compound & space group & case & method & remark & result & measured \\
\hline
Ga$_{4}$AlP$_{5}$ & #82 & - & GGA-PBE & - & a 8.704 angstrom; unit cell dimension c 5.505 angstrom; theoretical density 3.669 g/cc; average distance from each atom to its closest neighbor 2.382 angstrom; shortest interatomic distance d$_{min}$ 2.379 angstrom & - \\
SnGe$_{2}$Si$_{3}$N$_{8}$ & #6 & substitutional gallium impurity at the germanium site (Ga$_\text{Ge}$) (site 1 of 2), 1 in 4 & GGA-PBE & doubtful & total spin moment m$_{s}$ of the cell 0.000 μB; highest spin moment of any atom 0.000 μB & - \\
(1 0 0) Hg$_{2}$ZnSeTe$_{2}$ surface & #44 & 8.8 Å film & GGA-PBEsol & - & average distance from each atom to its closest neighbor 2.605 angstrom; slab thickness between the outermost nuclei 7.054 angstrom; shortest interatomic distance d$_{min}$ 2.392 angstrom & - \\
Fe & #139 & neutral iron self-interstitial (Fe$_\text{i}$), 32-atom cell, from the pure elements & GGA-PBE & doubtful & E$_{form}$ 4.13 eV & - \\
AlIn$_{2}$GaTe$_{3}$Se & #71 & - & r2SCAN meta-GGA & - & density of states within about 0.4 eV of the Fermi energy 0.362 states/eV per atom & - \\
TaAl & #187 & - & r2SCAN meta-GGA & - & computed VBM–CBM gap 0.00 eV & TaAl (phase not stated): band gap 0 eV (metallic, no gap) \\
Ag$_{3}$Al$_{4}$ & #139 & neutral interstitial nitrogen atom (N$_\text{i}$), 35-atom cell, Ag-rich & GGA-PBEsol & doubtful & E$_{form}$ -0.13 eV & - \\
Zn2Al5 & C2/m & Ga substituting for Zn, 1 in 10 & GGA-PBE & - & a 9.610 angstrom; b lattice parameter 2.869 angstrom; unit cell dimension c 8.351 angstrom; average bond length at the dopant site (12 nearest neighbors) 2.869 angstrom; relative variation of the volume per atom 0.430 % & - \\
NbWAl6 & P4/mmm & neutral Nb-on-Al antisite (next to 8 Al, 2 Nb and 2 W), 32-atom cell & GGA-PBEsol & - & density of states within about 0.4 eV of the Fermi energy 0.407 states/eV per atom & - \\
MgGaAlO$_{4}$ & #74 & - & GGA-PBE & - & computed maximum gap around the Fermi energy 3.748 eV; computed E$_{gap}$ (HOMO-LUMO) 3.748 eV & - \\
SbVC2 & R3m & sheet, 3 layers & DFT-LDA & doubtful & CBM depth below vacuum 5.83 eV & - \\
(1 1 0) W$_{2}$Cr$_{5}$ surface & #12 & 12.0 Å film & GGA-PBEsol & doubtful & average distance from each atom to its closest neighbor 2.415 angstrom; slab thickness between the outermost nuclei 10.94 angstrom; shortest interatomic distance d$_{min}$ 2.354 angstrom & - \\